First-principles data

formula; symmetry; experimental value; method; remark; D_calc [g/cm³]
NiCrTeO₆; P3̄1c, #163; -; r²SCAN+U; -; 5.82
Sr₂MnNbO₆; I4/mmm, #139; -; r²SCAN+U; -; 5.53
Sr₂CrRuO₆; C2/m, #12; -; r²SCAN+U; -; 5.99
YAg2ScS4; P2/m; -; DFT (r2SCAN); elastically unstable; 4.84
Cs₃CaCe₃S₈; R3̄m, #166; -; r²SCAN+rVV10; -; 3.91
La5Ir2; C2/c; -; DFT (r2SCAN); -; 8.36
NiAu₂; I4/mmm, #139; -; DFT (r2SCAN); -; 16.4
InRh5S8; F-43m; -; DFT (r2SCAN); -; 5.80
La₃IrAg₂; Cmmm, #65; -; DFT (r2SCAN); -; 8.81
NaZn₃(H₂AsO₄)(AsO₄)₂; C2/c, #15; density 4.49 g/cm³ (o'danielite, calculated from X-ray cell); DFT (r2SCAN); -; 4.58
Ba₂Ge₃; Cmcm, #63; -; DFT (r2SCAN); -; 5.44
Zr₃NbV₈; R3m, #160; -; DFT (r2SCAN); elastically unstable; 6.50